Computed values

Within r2SCAN, Li₂TlPO₄ (space group I4̄2m) (-1.5% [100] uniaxial strain) is found to have a calculated VBM–CBM gap of 3.79 eV.
Cs₂MgI₂Cl₂ (space group I4/mmm) was studied in r2SCAN (remark: doubtful), where its hole eff. mass (directional harmonic avg.) equals 1.116 mₑ.
Within HSE06, CdLaY (space group Cmcm) is found to have a calculated VBM–CBM gap of 0.00 eV.
CrSi₂ (chromium disilicide) (space group Fddd) (+2% (001) biaxial strain) was studied in PET-OMat-S (machine-learned potential), where its E_strain equals 8.158 meV/atom and its half-trace of the in-plane stress tensor (compression negative) equals 5.352 GPa.
PtCu₂Al₂ (space group Cm) was studied in PBEsol, where its room-temperature resistivity equals 11.0 μΩ cm.
Within HSE06, InGa₃N₂As₂ (space group R3m) is found to have a calculated VBM–CBM gap of 0.00 eV.
Pt₃Pd₆TlCd₂ (space group C2/m) was studied in MACE-MPA-0 (machine-learned potential), where its bulk modulus B0 equals 134 GPa.
CdCo₂O₃ (space group P3m1) was studied in PBEsol (remark: not the ground state), where its lowest Γ-point phonon frequency excluding acoustic modes (imaginary reported as negative) equals 30.38 1/cm.
Within MS0, CsAgS (space group P6̄m2) is found to have a calculated VBM–CBM gap of 0.78 eV.
Within PBEsol, BaCaHgF₆ (space group Imm2) is found to have a cell volume per atom of 15.5 Å3/atom.
Within vdW-DF-cx, WP2 (space group C2/m) (-1.5% uniaxial strain along [100]) is found to have an average DOS within approximately ±0.2 eV of the Fermi level of 0.282 states/eV per atom.
RaSrPd₂O₆ (space group P3m1) was studied in r2SCAN, where its average electron effective mass equals 3.28 mₑ.
Within HSE06, GaSc₂AlN₄ (space group Cm) is found to have a highest Γ-point phonon frequency of the simulation cell of 719.1 1/cm and an E_mix (ref. GaAl₃N₄ and GaSc₃N₄, both C2/m) of 57.05 meV/atom.
Within LDA, stannite Cu2ZnGeSe4 (space group I-42m) (+2% biaxial strain in the (001) plane, other dimensions held) is found to have an E_strain of 7.823 meV/atom and a half-trace of the in-plane stress tensor (compression negative) of 2.997 GPa.
La₄Te₂Se₂H₃F (space group Cm) was studied in PBEsol, where its hole eff. mass (directional harmonic avg.) equals 1.569 mₑ, its GH equals 47.29 GPa, its VRH Young's modulus equals 117.2 GPa, its highest Γ-point phonon frequency of the simulation cell equals 998.5 1/cm, its E_mix (ref. La₂TeSeH₂ and La₂TeSeF₂, both P6̄m2) equals 3.261 meV/atom and its Hill-averaged Poisson ratio equals 0.239.
ZrNbMo (space group Imma) was studied in r2SCAN, where its lattice parameter a equals 5.361 angstrom, its b equals 5.582 angstrom, its c lattice constant equals 7.688 angstrom, its crystallographic density Dx equals 8.087 g/cc and its ⟨dNN⟩ equals 2.859 angstrom.